the reaction AlH2(EtCp)* → AlH(EtCp)* + H* on Al-terminated RuAl(100) was studied in r2SCAN+rVV10//rev-vdW-DF2 (remark: this method puts whole depositions too far uphill), where its ΔE_rxn (species adsorbed separately) equals 0.92 eV.
Within RPBE//rev-vdW-DF2, acac(ads) + CH₃CH₂OH(ads) → Hacac(ads) + CH₃CH₂O(ads) on Ir(111) (Hacac: acetylacetone (enol), acac: acetylacetonate) (remark: not checked against measurements) is found to have a ΔE_rxn (species adsorbed separately) of 0.44 eV.
the decomposition of surface-bound CH₂ to surface-bound CH and hydrogen adatom on Pt(111) was studied in rev-vdW-DF2 (remark: not checked against measurements), where its ΔE_rxn (species adsorbed separately) equals -0.62 eV.
the reaction MoO(acac)2* → MoO(acac)* + acac* on Mo(321) (acac: acetylacetonate) was studied in rev-vdW-DF2 (remark: this method puts whole depositions too far uphill), where its ΔE_rxn (species adsorbed separately) equals -1.36 eV.
Within ωB97M-V//r2SCAN+rVV10 with a CCSD(T) cluster correction, the reaction SnH4(g) + H* → SnH3* + H2(g) (exchange with a surface group; the two bonds swap partners) at a surface Ge atom on H-passivated Ge(110) (1.36 nm² surface cell) (remark: not checked against measurements; other bonds change too; the product isn't quite the equation's) is found to have a net reaction energy including product desorption, from separated reactants to separated products of 0.31 eV, an energy of reaction from isolated reactants to adsorbed products, before any product desorbs of 0.25 eV and a product desorption energy of 0.06 eV.
SiN(CH₃)₂* + H* → HN(CH₃)₂* + Si* on an Co/Si-terminated CoSi(100) slab was studied in RPBE//rev-vdW-DF2 (remark: not checked against measurements), where its ΔE_rxn (species adsorbed separately) equals -0.50 eV.
the elementary step Al(CH₃CH(CH₂)CH₃)(CH₃)* → Al(CH₃)* + CH₃CH(CH₂)CH₃* over γ-TiAl(110) with Al termination was studied in RPBE//rev-vdW-DF2 (remark: this method puts whole depositions too far uphill), where its ΔE_rxn (species adsorbed separately) equals -0.21 eV.
the elementary step SiHCl₃* → SiHCl₂* + Cl* on the Si-terminated (210) surface of HfSi (cell with b < c < a) was studied in r2SCAN+rVV10//rev-vdW-DF2 (remark: not checked against measurements), where its ΔE_rxn (species adsorbed separately) equals -0.88 eV.
Within rev-vdW-DF2, the reaction NbH* → Nb* + H* on Si-terminated NbSi2(10-12) (remark: this method puts whole depositions too far uphill; the surface itself rearranges) is found to have a ΔE_rxn (species adsorbed separately) of -0.08 eV.
Ru(PF₃)₂(ads) → Ru(PF₃)(ads) + PF₃(ads) on Ru(0001) was studied in rev-vdW-DF2 (remark: this method puts whole depositions too far uphill; a bond is so stretched that an adsorbate may be little more than its pieces; a ligand is bound by another atom than usual), where its ΔE_rxn (species adsorbed separately) equals -0.60 eV.
CH₃CH(CH₃)NCHCH₃(a) → CH₃CH(CH₃)NCCH₃(a) + H(a) on NiAl(110)-Al/Ni was studied in RPBE//rev-vdW-DF2 (remark: not checked against measurements), where its ΔE_rxn (species adsorbed separately) equals 0.17 eV.
Within ωB97M-V//r2SCAN+rVV10, the reaction F* + BuSH → SBu* + HF (BuSH = butanethiol) on amorphous HfO2 with 6.7 F per nm² (1.19 nm² cell) (remark: not checked against measurements; one patch of a glass that a learned potential made; other bonds change too; the slab has a lower form) is found to have a ΔEr for forming the adsorbed products from the non-interacting reactants of -0.66 eV, a net reaction energy with reactants and products at infinite separation of 0.43 eV and a by-product desorption energy of 1.09 eV.